{"compound": "ScMoO4Br", "space_group": "C2/m", "method": "DFT (r2SCAN)", "electron density of states mass [m_e]": 1.7, "effective density of conduction states at 300 K [per cm³]": 5.6e+19, "distance to the next conduction band [eV]": 0.13, "hole mass [m_e]": 4.7, "hole density of states mass [m_e]": 6.3, "effective density of valence states at 300 K [per cm³]": 4e+20}
{"compound": "Am2Ge2O7", "space_group": "Fd-3m", "method": "DFT (r2SCAN)", "electron density of states mass [m_e]": 5.8, "effective density of conduction states at 300 K [per cm³]": 3.5e+20, "distance to the next conduction band of its spin [eV]": 0.14, "distance to the conduction bottom of the other spin [eV]": 0.40, "hole mass [m_e]": 6.0, "hole density of states mass [m_e]": 16}
{"compound": "sodium tellurate", "space_group": "Pbcn", "method": "DFT (r2SCAN)", "electron density of states mass [m_e]": 0.53, "effective density of conduction states at 300 K [per cm³]": 9.8e+18, "distance to the next conduction band [eV]": 0.67, "hole mass [m_e]": 6.3, "hole density of states mass [m_e]": 5.8, "effective density of valence states at 300 K [per cm³]": 3.5e+20}
{"compound": "BaPo(BO3)2", "space_group": "R-3", "method": "DFT (r2SCAN)", "electron density of states mass [m_e]": 1.9, "effective density of conduction states at 300 K [per cm³]": 6.7e+19, "distance to the next conduction band [eV]": 1.10, "hole mass [m_e]": 3.8, "hole density of states mass [m_e]": 13, "effective density of valence states at 300 K [per cm³]": 1.2e+21}
{"compound": "Ba5Y8Co4O21", "space_group": "I4/m", "method": "r²SCAN+U", "electron density of states mass [m_e]": 0.99, "effective density of conduction states at 300 K [per cm³]": 2.5e+19, "distance to the next conduction band of its spin [eV]": 0.32, "distance to the conduction bottom of the other spin [eV]": 0.91, "hole mass [m_e]": 3.9, "hole density of states mass [m_e]": 4.9}
{"compound": "beta-lithium gallate", "method": "DFT (r2SCAN)", "electron density of states mass [m_e]": 0.42, "effective density of conduction states at 300 K [per cm³]": 6.8e+18, "distance to the next conduction band [eV]": 3.13, "hole mass [m_e]": 1.9, "hole density of states mass [m_e]": 2.4, "effective density of valence states at 300 K [per cm³]": 9.6e+19}
{"compound": "Y2ZnTiO6", "space_group": "P21/c", "method": "DFT (r2SCAN)", "electron density of states mass [m_e]": 2.1, "effective density of conduction states at 300 K [per cm³]": 7.4e+19, "distance to the next conduction band [eV]": 0.09, "hole mass [m_e]": 3.2, "hole density of states mass [m_e]": 10, "effective density of valence states at 300 K [per cm³]": 8e+20}
{"compound": "Cs2CeAs2O6", "space_group": "C2/m", "method": "r²SCAN+rVV10", "electron density of states mass [m_e]": 47, "effective density of conduction states at 300 K [per cm³]": 8e+21, "distance to the next conduction band [eV]": 0.16, "hole mass [m_e]": 2.0, "hole mass within layers [m_e]": 2.3, "hole density of states mass [m_e]": 3.3}